DFT results

| Formula | Symmetry | Case | Functional | Remark | Calculated smallest direct gap [eV] | observed |
|---|---|---|---|---|---|---|
| chalcopyrite CuAlSe2 | I-42d, no. 122 | - | HSE | - | 1.946 | band gap 2.67 eV (direct) |
| KMgAs | P4/nmm | -1.5% biaxial strain in the (100) plane | LDA | - | 1.009 | - |
| ZrTiN2I2 | Pmm2 | - | r²SCAN+rVV10 | - | 0.774 | - |
| TiSTe | - | sheet, +3% biaxial strain in its plane | r²SCAN | doubtful: the gap is so narrow that the bands may be crossed or inverted | 0.428 | - |